| Formula | Space group | Method | Energy of mixing from CdAl2Se4 and ZnAl2Se4 in the I-4 structure [meV/atom] |
|---|---|---|---|
| ZnCdAl4Se8 | C2 | PBEsol | 3.987 |